Calculated properties

1. wurtzite AlN, (Hf_Al + V_Al) complex, charge -1, spin 1/2, about C1 symmetry, nucleus: Al with 4 N at 1.87 to 1.90 Å, 1.87 Å from the atom with the most spin: HSE06 N↑ − N↓ in the atom's Voronoi cell 0.000 electrons, net s-electron spin within the atom's projector augmented-wave sphere -0.003 electrons, integrated p spin density inside the atomic PAW sphere -0.005 electrons, integrated d spin density inside the atomic PAW sphere 0.004 electrons
2. monoclinic HfO2 (P21/c), Nb on Hf's site next to a vacancy of O, charge +2, spin 1/2, on the O site with 3 Hf at a mean 2.08 Å, about C1 symmetry, nucleus: Nb with 6 O at 1.92 to 2.24 Å, part of the defect and with the most spin: r2SCAN on HSE06 geometries N↑ − N↓ in the atom's Voronoi cell 0.501 electrons
3. 4H-SiC, (F_C + P_C) complex, 4H polytype, charge +1, spin 1/2, on the quasi-cubic site of C and the quasi-cubic site of C, about C1 symmetry, nucleus: Si with 2 C at 1.86 to 1.89 Å, 1 P at 2.24 Å and 1 Si at 2.48 Å, 3.19 Å from the atom with the most spin: DD-PBE0 on HSE06 geometries N↑ − N↓ in the atom's Voronoi cell 0.076 electrons
4. tetragonal HfSiO4 (I41/amd), (N_O + Si_Hf) complex, charge 0, spin 1/2, about Cs symmetry, nucleus: Si with 5 O at 1.80 to 2.00 Å, 1 N at 1.93 Å and 1 Si at 2.61 Å, part of the defect, 1.93 Å from the atom with the most spin: DD-PBE0 on HSE06 geometries N↑ − N↓ in the atom's Voronoi cell -0.013 electrons
5. zincblende Si0.5Ge0.5 (F-43m), (B_Si + F_i) complex, an ordered alloy, charge -1, spin 1/2, about C3v symmetry, nucleus: Ge with 4 Si at 2.39 to 2.40 Å, 3.32 Å from the atom with the most spin, mean of 3 alike: r2SCAN on HSE06 geometries (remark: this charge is never the stable one; probably depends on the cell's size) N↑ − N↓ in the atom's Voronoi cell 0.014 electrons
6. zincblende GaAs, (O_As + Te_As) complex, charge +1, spin 1/2, about C1 symmetry, nucleus: Ga with 4 As at 2.45 Å, 4.05 Å from the atom with the most spin, the higher in isotropic coupling's size of 2 such: DD-PBE0 on HSE06 geometries (remark: this charge is never the stable one) N↑ − N↓ in the atom's Voronoi cell 0.023 electrons
7. wurtzite GaN (P63mc), F on N's site next to P on N's site, charge +1, spin 1/2, about C1 symmetry, nucleus: P with 4 Ga at 2.22 to 2.25 Å, part of the defect, 2.23 Å from the atom with the most spin: PBEsol on HSE06 geometries (remark: this charge is never the stable one) N↑ − N↓ in the atom's Voronoi cell 0.029 electrons
8. diamond cubic Si, (Au_Si + Ge_Si) complex, charge 0, spin 3/2, about C3v symmetry, nucleus: Si with 3 Si at 2.34 Å and 1 Au at 2.42 Å, 2.42 Å from the atom with the most spin, mean of 3 alike: DD-PBE0 on HSE06 geometries (remark: the ground state is unsure) N↑ − N↓ in the atom's Voronoi cell 0.278 electrons
9. α-quartz SiO2 (P3221), (B_Si + Zr_Si) complex, charge 0, spin 1/2, about C1 symmetry, nucleus: Si with 4 O at 1.61 to 1.63 Å, 3.9 Å from the atom with the most spin: DD-PBE0 on HSE06 geometries N↑ − N↓ in the atom's Voronoi cell -0.001 electrons
10. tetragonal SrTiO3 (I4/mcm), Ag on Ti's site, charge -2, spin 1/2, about Ci symmetry, nucleus: Ti with 6 O at 1.84 to 2.01 Å, 3.89 Å from the atom with the most spin, mean of 2 alike: DD-PBE0 on HSE06 geometries (remark: some of the distortion may be the host's own) N↑ − N↓ in the atom's Voronoi cell 0.021 electrons
11. HfZrO4 (Pc), W on Hf's site next to a vacancy of Hf, polar orthorhombic phase, Hf and Zr in alternate (001) planes, charge -3, spin 1/2, about C1 symmetry, nucleus: Hf with 7 O at 2.07 to 2.21 Å, 3.75 Å from the atom with the most spin: r2SCAN on HSE06 geometries N↑ − N↓ in the atom's Voronoi cell 0.002 electrons
12. m-ZrO2, (Al_Zr + V_O) complex, charge 0, spin 1/2, on the O site with 3 Zr at a mean 2.09 Å, about C1 symmetry, nucleus: Zr with 7 O at 2.07 to 2.29 Å, 3.4 Å from the atom with the most spin: HSE06 N↑ − N↓ in the atom's Voronoi cell 0.008 electrons, net s-electron spin within the atom's projector augmented-wave sphere 0.002 electrons, integrated d spin density inside the atomic PAW sphere 0.006 electrons
13. zincblende InP, (P_In + P_In) complex, charge +1, spin 1/2, about C1 symmetry, nucleus: In with 4 P at 2.54 to 2.67 Å, 2.55 Å from the atom with the most spin: HSE06 (remark: this charge is never the stable one) N↑ − N↓ in the atom's Voronoi cell 0.036 electrons, net s-electron spin within the atom's projector augmented-wave sphere 0.007 electrons, integrated p spin density inside the atomic PAW sphere 0.012 electrons, integrated d spin density inside the atomic PAW sphere 0.008 electrons
14. cubic Y2O3 (Ia-3), point defect Fe_Y, charge +1, spin 2, on the Y site with 6 O at a mean 2.28 Å, about Ci symmetry, nucleus: Y with 6 O at 2.25 to 2.43 Å, 3.48 Å from the atom with the most spin, mean of 2 alike: DD-PBE0 on HSE06 geometries N↑ − N↓ in the atom's Voronoi cell 0.002 electrons
15. diamond (C), point defect Se_C, charge +1, spin 1/2, about Cs symmetry, nucleus: C with 4 C at 1.52 to 1.56 Å, 2.46 Å from the atom with the most spin: r2SCAN on HSE06 geometries N↑ − N↓ in the atom's Voronoi cell 0.022 electrons
16. rutile SnO2 (P42/mnm), point defect Ir_Sn, charge +2, spin 1/2, about D2h symmetry, nucleus: Sn with 6 O at 2.05 to 2.08 Å, 5.87 Å from the atom with the most spin, mean of 4 alike: r2SCAN on HSE06 geometries N↑ − N↓ in the atom's Voronoi cell 0.000 electrons
17. β-Ga2O3 (C2/m), Pb on Ga's site, charge 0, spin 1/2, on the Ga site with 6 O at a mean 2.00 Å, about Cs symmetry, nucleus: Pb with 6 O at 2.19 to 2.35 Å, part of the defect and with the most spin: r2SCAN on HSE06 geometries (remark: this charge is never the stable one) N↑ − N↓ in the atom's Voronoi cell 0.275 electrons
18. hexagonal La2O3 (P-3m1), Co on La's site, charge 0, spin 2, about Cs symmetry, nucleus: La with 7 O at 2.36 to 2.73 Å, 3.96 Å from the atom with the most spin, mean of 2 alike: r2SCAN on HSE06 geometries N↑ − N↓ in the atom's Voronoi cell 0.007 electrons
19. zincblende GaP (F-43m), (V_Ga + H_i) complex, charge -1, spin 1/2, about Cs symmetry, nucleus: Ga with 4 P at 2.35 to 2.38 Å, 2.35 Å from the atom with the most spin, mean of 2 alike: DD-PBE0 on HSE06 geometries N↑ − N↓ in the atom's Voronoi cell 0.012 electrons
20. diamond-cubic Ge, (In_Ge + S_Ge) complex, at the measured lattice, charge 0, spin 1/2, about C3v symmetry, nucleus: Ge with 4 Ge at 2.45 to 2.46 Å, 9.8 Å from the atom with the most spin, mean of 3 alike: r2SCAN on HSE06 geometries (remark: the cell is far too small for this state; sensitive to the k-mesh) N↑ − N↓ in the atom's Voronoi cell 0.004 electrons
21. beta-Si3N4 (P63/m), point defect Tc_Si, charge 0, spin 1/2, about Cs symmetry, nucleus: Si with 4 N at 1.70 to 1.74 Å, 3.01 Å from the atom with the most spin, mean of 2 alike: PBEsol on HSE06 geometries N↑ − N↓ in the atom's Voronoi cell 0.008 electrons
22. rutile TiO2 (P42/mnm), point defect Ta_Ti, charge 0, spin 1/2, about C2v symmetry, nucleus: Ti with 6 O at 1.93 to 2.00 Å, 3.56 Å from the atom with the most spin, mean of 2 alike: r2SCAN on HSE06 geometries (remark: the defect's images may have set the spin's place) N↑ − N↓ in the atom's Voronoi cell 0.025 electrons
23. B1 MgO, (Sc_Mg + Ti_Mg) complex, charge 0, spin 3/2, about C2v symmetry, nucleus: Sc with 6 O at 2.12 to 2.22 Å, part of the defect, 2.71 Å from the atom with the most spin: DD-PBE0 on HSE06 geometries N↑ − N↓ in the atom's Voronoi cell 0.463 electrons